Computed values

| crystal | case | theory | remark | result |
|---|---|---|---|---|
| 4H-SiC | Ca on the Si site, at the k site of Si, total magnetic moment 2 μ_B for q = 0 and 1 μ_B for q = -1 | HSE06 hybrid DFT | the spin is unsure; the carrier changes its orbital on the way; such barriers missed their lab check, and real ones can be far lower | Marcus capture barrier (electron capture at charge 0) 1.92 eV; Marcus capture barrier (hole capture at charge -1) 0.33 eV |
| m-HfO$_2$ | Sr–H complex (Sr$_\text{Hf}$–H$_\text{i}$), total magnetic moment 1 μB for q = -2 and 0 μB for q = -3 | DD-r²SCAN | one charge is never the lowest (negative U); the pair isn't bound at some charges; one vibration describes it poorly; the host also self-traps holes; such barriers missed their lab check, and real ones can be far lower | Marcus capture barrier (hole capture at charge -3) 0.21 eV |
| diamond cubic Si | Zn–vacancy complex (Zn$_\text{Si}$–V$_\text{Si}$), total magnetic moment 0 μB for q = 0 and 1 μB for q = -1 | DD-r²SCAN | it has rearranged away from the named sites; such barriers missed their lab check, and real ones can be far lower | Marcus capture barrier (electron capture at charge 0) 1.15 eV |
| monoclinic Ga$_2$O$_3$ | Ag on the Ga site, Ga site in a shell of 6 O, mean radius 2.00 Å, charge states +2 and +1 with net moments of 0 μB and 1 μB respectively | r2SCAN meta-GGA | one charge would lose its carrier to a band; the host also self-traps holes; from an extrapolated curve; such barriers missed their lab check, and real ones can be far lower | Marcus capture barrier (hole capture at charge +1) 0.24 eV |
| alpha-quartz SiO$_2$ | Si-site vacancy, spin magnetic moments of 1 and 0 μB in charge states -3 and -4, respectively, metastable in charge state -3 | HISS | an unsure charge correction; from an extrapolated curve; such barriers missed their lab check, and real ones can be far lower | Marcus capture barrier (electron capture at charge -3) 0.52 eV |
| wurtzite GaN | Mn–vacancy complex (Mn$_\text{Ga}$–V$_\text{Ga}$), total magnetic moment 5 μB for q = 0 and 4 μB for q = -1 | HISS | the spin is unsure; such barriers missed their lab check, and real ones can be far lower | Marcus capture barrier (hole capture at charge -1) 0.45 eV |
| β-Si$_3$N$_4$ | Cd on the Si site, total magnetic moment 1 μB for q = -1 and 0 μB for q = -2 | HISS | such barriers missed their lab check, and real ones can be far lower | Marcus capture barrier (hole capture at charge -2) 0.26 eV |
| bixbyite In$_2$O$_3$ | Al on the In site, 6-fold O-coordinated In site, mean distance 2.19 Å, total magnetic moment 1 μB for q = +1 and 0 μB for q = 0, metastable configuration for q = 0 | DD-r²SCAN | from an extrapolated curve; such barriers missed their lab check, and real ones can be far lower | Marcus capture barrier (electron capture at charge +1) 0.24 eV |